According to DFT (r2SCAN), Ba2Pt2Al in C2/c has a volume per atom of 26.2 Å³ per atom. According to DFT (r2SCAN), TlTa6S4 in Pmc2_1 has a volume per atom of 21.2 Å³ per atom. At the DFT (r2SCAN) level, NaSc3In2Se6 in Cmcm shows a volume per atom of 24.9 Å³ per atom. At the DFT (r2SCAN) level, Sc4Pt12Be in Im-3m shows a volume per atom of 15.5 Å³ per atom.